According to r²SCAN, an O atom (bonded to 1 In, 1 Ga and 1 Zn; 2.57 Å from the defect) at interstitial H (charge -1; as a hydroxyl; nearest metals Zn at 2.5 Å, Ga at 2.5 Å, In at 2.6 Å, In at 2.7 Å and Zn at 3.0 Å) in InGaZnO4 (amorphous, low density, 5.24 g/cm³) (remark: such values missed their lab check; a learned potential made the glass; metals trap two of the electrons, and in HSE06 such forms are almost never as stable as charge +1; includes a lasting rearrangement of the glass) has an electric quadrupole coupling constant C_Q of the O-17 nucleus of 3.52 MHz and an EFG asymmetry parameter η of 0.30.